BEEF-vdW run on magnesium tin lead telluride MgSn2PbTe4 (P2/m) finished: cell volume per atom = 33.1 Å³ per atom
PET-OMat-S (machine-learned potential) run on Mn2B2Si (Cmmm) finished: enthalpy of formation = -0.39 eV per atom
DFT-LDA run on Zn2SnSiP4 (I-4) (remark: without LO-TO splitting) finished: top zone-centre optical mode = 469 cm⁻¹
DFT (PBEsol) run on TaN (P-62m), +1.2% shear strain between [1-100] and [11-20] finished: average DOS within approximately ±0.2 eV of the Fermi level = 0.099 states/eV per atom, strain-induced change in total energy = 0.834 meV atom⁻¹, shear stress σ_s = 1.981 GPa
r2SCAN+rVV10 run on VSn2PtS8 (P2/m), -1.2% uniaxial strain along [100] finished: net magnetization = 0.08 μ_B/atom
HSEsol run on strontium copper oxide Sr2Cu2O5 (Pbam), uniaxial strain ε = +2.4% along [100] (remark: doubtful) finished: calculated E_gap = 0.50 eV
DFT (PBEsol) run on CoPd intermetallic (Pmma) finished: unit cell dimension a = 4.223 Å, lattice constant b = 2.637 Å, cell length c = 4.553 Å, calculated density = 10.83 g cm⁻³, mean nearest-neighbor separation = 2.561 Å, minimum first-shell coordination distance d_min of Co = 2.557 Å
DFT (PBEsol) run on ordered ZnS0.25Se0.5Te0.25 (Pmm2) (remark: doubtful: the k-mesh, or the interpolation on it, may be too coarse) finished: mean electronic dielectric constant ε_∞ = 7.714